DFT results

| crystal | symmetry | case | method | remark | result |
|---|---|---|---|---|---|
| diamond cubic Si | Fd-3m | Pd on Si's site, charge +1, spin 1/2, about C3v symmetry, nucleus: Si with 4 Si at 2.35 to 2.36 Å, 3.76 Å from the atom with the most spin, mean of 3 alike | DD-PBE0 on HSE06 geometries | - | integrated spin magnetization in the atom's Voronoi volume 0.032 electrons |
| 4H-SiC | P6₃mc | H at an interstitial site paired with O at an interstitial site (Hᵢ–Oᵢ), 4H polytype, charge 0, spin 1/2, about C1 symmetry, nucleus: Si with 3 C at 1.83 to 1.89 Å and 1 O at 1.87 Å, with the most spin | DFT-HSE06 | this charge is never the stable one | integrated spin magnetization in the atom's Voronoi volume 0.210 electrons; spin-up minus spin-down s occupation in the atom's PAW sphere 0.006 electrons; l = 1 component of the spin population in the atom's PAW sphere 0.073 electrons; d-orbital spin population in the atom's PAW sphere 0.017 electrons |